According to HSE06, the (010) surface of GaAl4P4As [Cm] (3.9 Å film) has a surface energy of 0.72 J/m². At the PBEsol level, the (110) surface of BaCaAu2 [Fm-3m] (5.3 Å film) shows a surface energy of 0.42 J/m². According to r2SCAN, a (110) slab of SnSeTe [C2/m, no. 12] (11.4 Å thick film) (remark: doubtful: it includes the strain energy of another functional's geometry) has a surface energy of 0.25 J/m². According to r2SCAN, a (100) slab of Cd$_{5}$S$_{3}$SeTe [Imm2, no. 44] (4.3 Å thick film) has a surface energy of 0.32 J/m². According to PBEsol, a (100) slab of PdLaMg$_{2}$ [Cmcm, no. 63] (10.7 Å thick film) has a surface energy of 1.05 J/m². According to r2SCAN, a (110) slab of Pt$_{3}$Mo [Pmmm, no. 47] (9.0 Å thick film) has a surface energy of 1.90 J/m². According to r2SCAN, a (100) slab of GaRh$_{2}$YSi [P4/nmm, no. 129] (8.1 Å thick film) has a surface energy of 1.62 J/m². At the PBEsol level, the (010) surface of NiYb [Pnma] (7.8 Å film) (remark: doubtful) shows a surface energy of 1.38 J/m². At the PBEsol level, a (11$\bar{2}$0) slab of Sc$_{5}$C [R$\bar{3}$m, no. 166] (9.8 Å thick film) shows a surface energy of 1.54 J/m². According to HSE06, a (10$\bar{1}$0) slab of Pt$_{2}$Te [P6$_{3}$/mmc, no. 194] (13.5 Å thick film) (remark: doubtful: it includes the strain energy of another functional's geometry) has a surface energy of 1.35 J/m². At the HISS level, a (100) slab of AuZr$_{2}$C [Cmcm, no. 63] (6.5 Å thick film) (remark: doubtful: it includes the strain energy of another functional's geometry) shows a surface energy of 2.34 J/m². At the TPSS level, a (110) slab of zinc-blende AlAs [F$\bar{4}$3m, no. 216] (16.1 Å thick film) shows a surface energy of 0.74 J/m². According to HISS+SOC, a (100) slab of BiInAu$_{2}$Ba [I$\bar{4}$m2, no. 119] (9.4 Å thick film) (remark: doubtful: it includes the strain energy of another functional's geometry) has a surface energy of 0.58 J/m². At the LDA level, a (11$\bar{2}$0) slab of Ca$_{2}$NBr [R$\bar{3}$m, no. 166] (5.5 Å thick film) (remark: doubtful: it includes the strain energy of another functional's geometry) shows a surface energy of 1.07 J/m². At the r²SCAN+SOC level, a (10$\bar{1}$0) slab of Ga$_{3}$Pt$_{2}$Sc$_{3}$ [P$\bar{6}$2m, no. 189] (18.3 Å thick film) shows a surface energy of 1.71 J/m². At the HSE06 level, a (100) slab of GaAu$_{2}$La$_{2}$ [P4/mbm, no. 127] (7.9 Å thick film) (remark: doubtful: it includes the strain energy of another functional's geometry) shows a surface energy of 0.91 J/m². At the optB88-vdW level, the (10-10) surface of Hf3AuCu2Zn3 [P-62m] (12.0 Å film) (remark: doubtful: it includes the strain energy of another functional's geometry) shows a surface energy of 2.54 J/m². At the r²SCAN+rVV10 level, a (110) slab of AlPdIrZr [F$\bar{4}$3m, no. 216] (6.7 Å thick film) (remark: doubtful: it includes the strain energy of another functional's geometry) shows a surface energy of 1.84 J/m². According to PBEsol+D3(BJ), the (010) surface of GeS2 [Fdd2] (20.7 Å film) (remark: doubtful: it includes the strain energy of another functional's geometry) has a surface energy of 0.39 J/m². According to r2SCAN, a (001) slab of Ga$_{2}$Mg$_{5}$ [C2/c, no. 15] (11.3 Å thick film) (remark: doubtful: it includes the strain energy of another functional's geometry) has a surface energy of 0.83 J/m². According to SevenNet-0 (machine-learned potential), the (100) surface of BaPtNiAl5 [Imm2] (10.3 Å film) has a surface energy of 0.83 J/m². At the HISS level, a (0001) slab of RhBa$_{3}$C$_{3}$N$_{3}$ [P6$_{3}$/m, no. 176] (11.5 Å thick film) (remark: doubtful: it includes the strain energy of another functional's geometry) shows a surface energy of 0.56 J/m². According to MACE-MPA-0 (machine-learned potential), a (001) slab of CrUO$_{4}$ [P2$_{1}$/c, no. 14] (5.3 Å thick film) has a surface energy of 0.72 J/m². According to PBEsol+SOC, a (101) slab of tetragonal U$_{3}$Si (9.7 Å thick film) (remark: doubtful: it includes the strain energy of another functional's geometry) has a surface energy of 1.97 J/m².